[r2SCAN+rVV10] Ge₂OsI₆ (C2/m): cell volume per atom = 34 Å^3/atom